Task: estimate the rev-vdW-DF2 result for the band of the Si-C stretch of CH3 bonded to Si (mixed with the skeletal bend at Si bonded to C, two N and O; one mode per cell) at the reacting site after the step O-H* + SiMe2(NMe2)2 → O-SiMe(NMe2)2* + CH4 on α-cristobalite SiO2(101) with 4.9 single silanols per nm² (1.6 nm² cell) (remark: not checked against measurements; the product may have lower forms).
Answer: IR band intensity per simulation cell (electric field along the surface normal) 1.0 km/mol

Q: What does DFT-PBEsol give for the band of the symmetric Ge-Si stretch of SiH2 bonded to two Ge (one mode per cell) at the reacting site before the step SiH2* → Si* + H2(g) (bridging the two atoms of one dimer (Ge and Ge)) on 1 ML Ge/Si(001)-2×1, otherwise H-covered (in-plane cell area of 2.4 nm²) (remark: not checked against measurements)?
A: The IR band intensity per simulation cell (electric field along the surface normal) is 0.2 km/mol.

Q: What does rev-vdW-DF2 give for the band of the skeletal bend at C bonded to O and Ru (mixed with the skeletal bend at Ru bonded to six C and N; 2 modes per cell) at the reacting site after the step Ru(dmbd)(CO)3 → Ru(dmbd)(CO)2* + CO (dmbd = 2,3-dimethylbutadiene) on β-Si₃N₄(0001) surface terminated with 6.0 NH₂ and 6.0 NH per nm² (in-plane cell area of 1.5 nm²) (remark: not checked against measurements; the product may have lower forms; less sure, as it couples to atoms that were held)?
A: The IR band intensity per simulation cell (electric field along the surface normal) is 0.6 km/mol.

Task: estimate the rev-vdW-DF2 result for the band of the umbrella of CH3 bonded to N (2 modes per cell) at the reacting site before the step SiMe3* → SiMe2* + Me* (earlier: SiMe3(NMe2) dissociates at its bond to NMe2) on bare Ru(0001) (1.0 nm² cell) (remark: not checked against measurements).
Answer: IR band intensity per simulation cell (electric field along the surface normal) 1.5 km/mol